DFT results

| Compound | System | Method | Remark | Result |
|---|---|---|---|---|
| amorphous In-Ga mixed oxide with a molar In-to-Ga ratio of 1:2 | In atom (bonded to 6 O at 2.07 to 2.53 Å), defect-free, quenched sample 8 | LAK on r²SCAN geometries | such values missed their lab check, which had only other elements; a learned potential made the glass; the sign means little, as η is near 1 | C_Q(¹¹⁵In) 307 MHz |
| a-In–Ga–Zn–O with cation ratio In:Ga:Zn = 10:1:1 | In atom (bonded to 6 O at 2.10 to 2.34 Å), defect-free, quenched sample 7 | r²SCAN with semicore states | such values missed their lab check, which had only other elements; a learned potential made the glass | C_Q(¹¹⁵In) 153 MHz |
| amorphous In-Zn oxide (In:Zn = 5:1) | In atom (bonded to 5 O at 2.11 to 2.22 Å), defect-free, quenched sample 7 | r²SCAN with semicore states | such values missed their lab check, which had only other elements; a learned potential made the glass | C_Q(¹¹⁵In) 131 MHz |
| amorphous In-Zn oxide (In:Zn = 2:1) | In atom (bonded to 5 O; to 6 O without the defect; 2.36 Å from the defect) at an O vacancy holding one H (charge +1; as H on metal; the missing O was bonded to 4 In; nearest metals In at 1.9 Å, In at 2.4 Å, In at 2.4 Å, In at 2.8 Å and Zn at 3.5 Å) | HSE06 on r²SCAN geometries | such values missed their lab check, which had only other elements; a learned potential made the glass | C_Q(¹¹⁵In) -106 MHz |
| a-In–Ga–Zn–O with cation ratio In:Ga:Zn = 2:3:1 | In atom (bonded to 4 O; to 5 O without the defect; 3.08 Å from the defect) at interstitial H (charge -1; as a hydroxyl; nearest metals Ga at 2.4 Å, Ga at 2.5 Å, In at 2.6 Å, Ga at 2.7 Å and In at 2.9 Å) | r2SCAN meta-GGA | such values missed their lab check, which had only other elements; a learned potential made the glass; it may ionize in a larger cell; metals trap two of the electrons, and in HSE06 such forms are almost never as stable as charge +1 | C_Q(¹¹⁵In) -177 MHz; electric field gradient asymmetry parameter 0.56 |
| amorphous In-Ga mixed oxide with a molar In-to-Ga ratio of 1:1 | In atom (bonded to 6 O; 2.69 Å from the defect) at interstitial H (charge -1; as H on metal; nearest metals Ga at 1.6 Å, In at 2.0 Å, Ga at 2.7 Å, In at 2.7 Å and Ga at 3.3 Å) | r2SCAN meta-GGA | such values missed their lab check, which had only other elements; a learned potential made the glass; usually not the lowest form at this charge | C_Q(¹¹⁵In) 186 MHz; electric field gradient asymmetry parameter 0.86 |
| amorphous In-Ga oxide (In:Ga = 3:1) | In atom (bonded to 6 O at 2.12 to 2.39 Å), defect-free, quenched sample 5 | r²SCAN with semicore states | such values missed their lab check, which had only other elements; a learned potential made the glass; the sign means little, as η is near 1 | C_Q(¹¹⁵In) 212 MHz |
| amorphous In-Ga-Zn oxide (In:Ga:Zn = 2:1:3) | In atom (bonded to 5 O; 3.96 Å from the defect) at an O vacancy holding one H (charge +1; as H on metal; the missing O was bonded to 2 In, 1 Ga and 1 Zn; nearest metals Ga at 1.7 Å, In at 2.2 Å, In at 2.5 Å, Zn at 2.5 Å and Ga at 3.2 Å) | HSE06 on r²SCAN geometries | such values missed their lab check, which had only other elements; a learned potential made the glass | C_Q(¹¹⁵In) 300 MHz |
| a-In–Ga–Zn–O with cation ratio In:Ga:Zn = 3:1:1 | In atom (bonded to 5 O; 2.74 Å from the defect) at interstitial H (charge +1; as a hydroxyl; nearest metals In at 2.5 Å, Ga at 2.6 Å, Zn at 2.6 Å, In at 2.6 Å and In at 2.7 Å) | LAK on r²SCAN geometries | such values missed their lab check, which had only other elements; a learned potential made the glass | C_Q(¹¹⁵In) 128 MHz |
| a-In–Ga–Zn–O with cation ratio In:Ga:Zn = 3:1:2 | In atom (bonded to 6 O; 2.63 Å from the defect) at interstitial H (charge -1; as a hydroxyl; nearest metals Ga at 2.3 Å, Zn at 2.5 Å, In at 2.6 Å, In at 2.8 Å and Zn at 2.8 Å) | LAK on r²SCAN geometries | such values missed their lab check, which had only other elements; a learned potential made the glass; it may ionize in a larger cell; metals trap two of the electrons, and in HSE06 such forms are almost never as stable as charge +1 | C_Q(¹¹⁵In) -145 MHz |
| amorphous In-Ga oxide (In:Ga = 2:1) | In atom (bonded to 5 O at 2.01 to 2.63 Å), defect-free, quenched sample 8 | r²SCAN with semicore states | such values missed their lab check, which had only other elements; a learned potential made the glass | C_Q(¹¹⁵In) -366 MHz |
| a-In–Ga–Zn–O with cation ratio In:Ga:Zn = 4:1:1 | In atom (bonded to 5 O at 2.07 to 2.44 Å), defect-free, quenched sample 6 | r²SCAN with semicore states | such values missed their lab check, which had only other elements; a learned potential made the glass | C_Q(¹¹⁵In) 189 MHz |
| a-In–Ga–Zn–O with cation ratio In:Ga:Zn = 2:1:2 | In atom (bonded to 6 O at 2.14 to 2.21 Å), defect-free, quenched sample 6 | r²SCAN with semicore states | such values missed their lab check, which had only other elements; a learned potential made the glass | C_Q(¹¹⁵In) -111 MHz |
| In2O3 in the amorphous phase | In atom (neighbours O at 2.02, 2.06, 2.06, 2.15 and 2.47 Å; nearest metal In at 3.31 Å; 3.27 Å from the defect) at interstitial H (charge +1; as a hydroxyl; nearest metals In at 2.6 Å, In at 2.7 Å, In at 3.1 Å, In at 3.3 Å and In at 3.4 Å) | r2SCAN meta-GGA | such values missed their lab check, which had only other elements; a learned potential made the glass; includes a lasting rearrangement of the glass | C_Q(¹¹⁵In) 246 MHz; electric field gradient asymmetry parameter 0.82 |
| amorphous In-Ga mixed oxide with a molar In-to-Ga ratio of 1:5 | In atom (bonded to 6 O; 3.34 Å from the defect) at interstitial H (charge -1; as H on metal; nearest metals Ga at 1.6 Å, In at 2.0 Å, In at 3.3 Å, Ga at 3.4 Å and Ga at 3.5 Å) | r2SCAN meta-GGA | such values missed their lab check, which had only other elements; a learned potential made the glass; usually not the lowest form at this charge | C_Q(¹¹⁵In) -138 MHz; electric field gradient asymmetry parameter 0.50 |
| amorphous In-Zn mixed oxide with a molar In-to-Zn ratio of 1:2 | In atom (bonded to 6 O at 2.09 to 2.30 Å), defect-free, quenched sample 4 | LAK on r²SCAN geometries | such values missed their lab check, which had only other elements; a learned potential made the glass | C_Q(¹¹⁵In) -153 MHz |
| amorphous In-Zn mixed oxide with a molar In-to-Zn ratio of 1:3 | In atom (with a share of the trapped electrons; neighbours O at 2.14, 2.15, 2.26 and 2.42 Å; nearest metal In at 2.84 Å; 2.02 Å from the defect) at an O vacancy holding one H (charge -1; as H on metal; the missing O was bonded to 3 In and 1 Zn; nearest metals In at 1.6 Å, In at 2.0 Å, Zn at 2.3 Å, In at 2.7 Å and In at 3.6 Å) | HSE06 on r²SCAN geometries | such values missed their lab check, which had only other elements; a learned potential made the glass; it may ionize in a larger cell; metals trap two of the electrons, and in HSE06 such forms are almost never as stable as charge +1; the sign means little, as η is near 1 | C_Q(¹¹⁵In) 233 MHz; electric field gradient asymmetry parameter 0.88 |
| a-In–Ga–Zn–O with cation ratio In:Ga:Zn = 2:1:1 | In atom (bonded to 6 O; 3.32 Å from the defect) at an O vacancy with one H 2.6 Å away (charge -1; as H on metal; the missing O was bonded to 3 In; the metals nearest to the vacant site are In at 1.7 Å, In at 1.8 Å, In at 2.3 Å, In at 3.1 Å and Ga at 3.4 Å) | LAK on r²SCAN geometries | such values missed their lab check, which had only other elements; a learned potential made the glass; it may ionize in a larger cell; metals trap two of the electrons, and in HSE06 such forms are almost never as stable as charge +1 | C_Q(¹¹⁵In) 218 MHz |